Computed values

Crystal, System, Functional, Remark, ΔE_FS vs. neutral site + H2S(g) [eV]
near-interface O vacancy in HfO2/SiO2/strained Si0.75Ge0.25(001) (in-plane lattice constant of Si), "0.3 Å into the Si0.75Ge0.25 from interface 1, the upper (001) face of Si0.75Ge0.25 against SiO2, total charge 0, reaction: Si-Si + H2S → Si-SH + H-Si", r2SCAN, one path at one site in one model; an end point may not be fully relaxed; the path dips below its end; not checked against measurements, 0.47